Compound, Symmetry, Theory, Result
Zr5RuRh4, P4/mmm, r2SCAN meta-GGA, 4d-projected local density of states at the Fermi level per eV per zirconium atom 0.78; 4d-projected local density of states at the Fermi level per eV per ruthenium atom 0.46; 4d-projected local density of states at the Fermi level per eV per rhodium atom 0.73
Sr2RhPdBi2, #72, r2SCAN+rVV10, 4d-projected local density of states at the Fermi level per eV per strontium atom 0.48; 4d-projected local density of states at the Fermi level per eV per rhodium atom 1.24; 4d-projected local density of states at the Fermi level per eV per palladium atom 0.51; 6s-projected local density of states at the Fermi level per eV per bismuth atom 0.057; 6p-projected local density of states at the Fermi level per eV per bismuth atom 0.73
Cu5Au2Zn5, #12, r2SCAN meta-GGA, 3d-projected local density of states at the Fermi level per eV per copper atom 0.079; 5d-projected local density of states at the Fermi level per eV per gold atom 0.061; 3d-projected local density of states at the Fermi level per eV per zinc atom 0.006
Y2MnIr4Ga3, #115, r2SCAN meta-GGA, 4d-projected local density of states at the Fermi level per eV per yttrium atom 0.44; 3d-projected local density of states at the Fermi level per eV per manganese atom 0.25; 5d-projected local density of states at the Fermi level per eV per iridium atom 0.27; 4s-projected local density of states at the Fermi level per eV per gallium atom 0.044; 4p-projected local density of states at the Fermi level per eV per gallium atom 0.29
Y4AlGe4, #12, r2SCAN meta-GGA, 4d-projected local density of states at the Fermi level per eV per yttrium atom 0.57; 3p-projected local density of states at the Fermi level per eV per aluminum atom 0.13; 4s-projected local density of states at the Fermi level per eV per germanium atom 0.022; 4p-projected local density of states at the Fermi level per eV per germanium atom 0.21
MgRu2Al2, #127, r2SCAN meta-GGA, 4d-projected local density of states at the Fermi level per eV per ruthenium atom 0.56; 3p-projected local density of states at the Fermi level per eV per aluminum atom 0.13
ZrNbNiP, #11, r2SCAN meta-GGA, 4d-projected local density of states at the Fermi level per eV per zirconium atom 0.82; 4d-projected local density of states at the Fermi level per eV per niobium atom 1.19; 3d-projected local density of states at the Fermi level per eV per nickel atom 0.77; 3p-projected local density of states at the Fermi level per eV per phosphorus atom 0.10
Ba2CrN3, #63, r2SCAN meta-GGA, 5d-projected local density of states at the Fermi level per eV per barium atom 0.28; 3d-projected local density of states at the Fermi level per eV per chromium atom 0.80; 2p-projected local density of states at the Fermi level per eV per nitrogen atom 0.15
La11Cu4Zn9, #65, r2SCAN meta-GGA, 5d-projected local density of states at the Fermi level per eV per lanthanum atom 1.19; 4f-projected local density of states at the Fermi level per eV per lanthanum atom 0.14; 3d-projected local density of states at the Fermi level per eV per copper atom 0.080; 3d-projected local density of states at the Fermi level per eV per zinc atom 0.014
Mn2SnTe4, #62, r2SCAN+rVV10, 3d-projected local density of states at the Fermi level per eV per manganese atom 0.033; 5s-projected local density of states at the Fermi level per eV per tin atom 0.057; 5p-projected local density of states at the Fermi level per eV per tin atom 0.005; 5s-projected local density of states at the Fermi level per eV per tellurium atom 0.001; 5p-projected local density of states at the Fermi level per eV per tellurium atom 0.066
Zr3Ag2Zn4, #164, r2SCAN meta-GGA, 4d-projected local density of states at the Fermi level per eV per zirconium atom 0.70; 4d-projected local density of states at the Fermi level per eV per silver atom 0.037; 3d-projected local density of states at the Fermi level per eV per zinc atom 0.009
CaAu2Ga, #62, r2SCAN meta-GGA, 3d-projected local density of states at the Fermi level per eV per calcium atom 0.25; 5d-projected local density of states at the Fermi level per eV per gold atom 0.055; 4s-projected local density of states at the Fermi level per eV per gallium atom 0.029; 4p-projected local density of states at the Fermi level per eV per gallium atom 0.40